Simulation summary

the reaction Zr(CH3O)(MeCp)* → Zr(MeCp)* + CH3O* on Si-terminated ZrSi2(021) (axes c < a < b) by optB88-vdW//rev-vdW-DF2 (remark: the same calculation in rev-vdW-DF2 missed its lab check) => forward activation barrier from the adsorbed reactant 0.69 eV
β-Si3N4(0001) with surface densities of 6.0 nm⁻² for NH2 and 6.0 nm⁻² for NH, band of the rock of NH2 bonded to Si (mixed with the antisymmetric Si-N stretch of NH bonded to two Si; 4 modes per cell) at the reacting site before the step N-H* + HfCl4 → N-HfCl3* + HCl, 1.5 nm² surface cell by r2SCAN+rVV10 (remark: not checked against measurements; less sure, as it couples to atoms that were held) => I_IR per cell (E ⊥ surface) 14 km/mol
4H-SiC (P63mc) with Te on 6.25% of the Si sites (3.0×10²¹ cm⁻³), periodic array of neutral dopants, site beside 4 C (quasi-cubic), at the undoped r2SCAN lattice, site symmetry m, no spin-orbit coupling by HSE06 on r2SCAN geometries (remark: not checked against measurements; its carriers are neither clearly free nor bound) => computed average position of the impurity-derived gap band with respect to the valence band top 2.31 eV, computed offset from the valence band maximum to the bottom of the in-gap dopant band 1.32 eV, computed upper edge of the in-gap impurity band relative to the VBM 2.81 eV, filling fraction of the dopant-induced band in the gap 94 %, percentage tellurium character of the dopant-induced band in the gap 35 %, weight of the in-gap impurity band on the neighbors of Te 35 %
SiBrCH3* → CH3* + SiBr* on Mo(110) by rev-vdW-DF2 (remark: this method missed its lab check) => forward activation barrier from the adsorbed reactant 0.35 eV
the aqueous cleavage of the Si-O bond of Si(OSiH3)2(OH)-OH (a cluster model of SiO2) by two HF, 3 further explicit waters, etchant at 1 mol/L, its parts already together, associative path by LC-ωPBE-D3(BJ)/SMD//B3LYP-D4 (remark: this method missed its lab check) => G_rel of the reactant complex (RC) at 25 °C, with the infinitely separated reactants set to zero 27.8 kJ mol⁻¹, Gibbs free energy difference ΔG at 25 °C of transition state 1 (Si-F formation accompanied by H transfer) with respect to the sum of the isolated reactants 66.1 kJ mol⁻¹, Gibbs free energy of the first intermediate (adduct) relative to the separated reactants at 25 °C 48.7 kJ mol⁻¹, ΔG of the second intermediate vs. separated reactants (adduct, 25 °C) 33.6 kJ mol⁻¹, Gibbs free energy change from the isolated reactants to transition state 3 (silicon–oxygen bond scission) at 25 °C 43.0 kJ mol⁻¹, G_rel of the product complex (25 °C, reference: infinitely separated reactants) 9.9 kJ mol⁻¹
GaN (gallium(III) nitride), complex of arsenic at the nitrogen position and iron at the gallium position (As_N–Fe_Ga), charge -1, spin 2, about C1 symmetry, nucleus: Ga with 4 N at 1.90 to 1.96 Å, 3.27 Å from the atom with the most spin by DD-PBE0 on HSE06 geometries => nuclear quadrupole coupling constant (NQCC) of gallium-69 -16.6 MHz, net spin within the atom's Voronoi cell 0.006 electrons
V2N (divanadium nitride) in P-31m, no. 162, platinum interstitial migration by r2SCAN (remark: not checked against measurements) => migration barrier within the (001) plane 2.76 eV, 3D migration barrier 3.11 eV, dissolution energy of Pt at the rate-limiting saddle point (reference: bulk platinum) 7.39 eV
substitutional S on Cu sites at the θ-CuAl2 (101)[010] symmetric tilt boundary, segregant areal density 1.08 nm^-2 by RPBE (remark: not checked against measurements; a lower structure of the clean boundary exists) => ΔE_seg, most stable site, referenced to the like site in bulk CuAl2 (negative for binding) -0.52 eV
SiH3SiHSiH3(ads) on Si-terminated t-WSi2(112) (W precoverage = 18.5 nm⁻²), supercell area of 1.24 nm² by RPBE//rev-vdW-DF2 (remark: the same calculation in rev-vdW-DF2 missed its lab check on clean surfaces; an adsorbate has partly split; an adsorbed state may be short-lived; the layer is metastable) => formation energy ΔE_f with respect to gaseous SiH4 and H2 -4.18 eV, weakening of adsorption relative to the clean surface (positive if weaker) -3.86 eV
A-type lanthanum(III) oxide, vacant oxygen site (Va_O), charge -2, spin 1, on the O site with 4 La at a mean 2.39 Å, about C3v symmetry, nucleus: O with 4 La at 2.35 to 2.48 Å, 8.49 Å from the atom with the most spin by r2SCAN on HSE06 geometries => ¹⁷O quadrupole coupling constant -0.50 MHz, net spin within the atom's Voronoi cell -0.003 electrons
Ta2N (tantalum heminitride) in P-31m, no. 162, vacancy-mediated migration of potassium, Ta-site species + V_Ta pair, chemical-potential range cut off by elemental precipitation or spontaneous vacancies, stability against other compounds not imposed by PBEsol on r2SCAN geometries (remark: the same calculation in r2SCAN missed its lab check; diffusion in real samples may be far faster) => Ta-rich activation energy for diffusion via equilibrium vacancies 6.35 eV, N-rich activation energy for diffusion via equilibrium vacancies 4.76 eV
a parallel bilayer of GaSe-type InS on SnSe2 in AbC BccB stacking, sites lettered from the bottom, anions in capitals, strained to a common lattice by LDA (remark: not checked against measurements) => energy relative to AbC AbbA stacking 5.78 meV per unit cell, vdW gap d_vdW (atomic plane to atomic plane) 2.863 Å, Δφ (electrostatic potential in vacuum, above minus below) 13.6 mV, ω_shear (rigid layers) 15.9 1/cm, LB mode frequency (rigid-layer approximation) 29.2 1/cm